Calculated properties

r²SCAN run on tetragonal In₃NiPd₂ (space group P4/mmm) finished: DOS near EF (about ±0.4 eV) = 0.366 states/eV per atom
optB88-vdW run on FeB4 (space group Pnnm), Ni substituting for Fe, 1 in 8 finished: DOS near EF (about ±0.4 eV) = 0.358 states/eV per atom
TM run on CaNb2Ir2 (space group I4/mmm), Pd substituting for Ir, 1 in 10 finished: DOS near EF (about ±0.4 eV) = 0.567 states/eV per atom
HSE run on RuRhAl12 (space group Amm2) finished: DOS near EF (about ±0.4 eV) = 0.256 states/eV per atom
rVV10 run on tetragonal FeSc₂S₄ (space group I4₁/amd), cadmium atom occupying an iron lattice site, site fraction 1/4 finished: DOS near EF (about ±0.4 eV) = 0.349 states/eV per atom, spin polarization near the Fermi level = -94.55 %, total spin magnetic moment of the cell = 12.01 μB, largest local spin magnetic moment μ_spin = 3.195 μB
vdW-DF3-opt2 run on tetragonal GaZn₃Au₄Sr₂ (space group P4̄m2), neutral gallium-on-gold antisite (site 2 of 3), cell size N_atoms = 30 finished: DOS near EF (about ±0.4 eV) = 0.422 states/eV per atom
rev-vdW-DF2 run on triclinic Al₁₂Co₇ (space group P1̄), germanium atom occupying an aluminum lattice site (site 4 of 6), site fraction 1/24 finished: DOS near EF (about ±0.4 eV) = 0.550 states/eV per atom
GGA-PBEsol run on NiAs-type aluminium phosphide, rhodium atom occupying an aluminum lattice site, site fraction 1/24 finished: DOS near EF (about ±0.4 eV) = 0.183 states/eV per atom
HSE run on hexagonal yttrium disilicide, aluminum atom occupying a silicon lattice site, site fraction 1/24 finished: DOS near EF (about ±0.4 eV) = 0.431 states/eV per atom
HSE run on hexagonal Hf₃SrN₄ (space group P6₃/mmc), phosphorus atom occupying a nitrogen lattice site (6-fold site), site fraction 1/24 finished: DOS near EF (about ±0.4 eV) = 0.199 states/eV per atom
HSE03 run on SrCa3Zn2 (space group P4mm), neutral Sr vacancy, 24-atom cell finished: DOS near EF (about ±0.4 eV) = 0.778 states/eV per atom
r²SCAN run on cubic Cu₆YO₈Cl (space group Fm3̄m), zinc atom occupying a copper lattice site, site fraction 1/12 finished: DOS near EF (about ±0.4 eV) = 0.404 states/eV per atom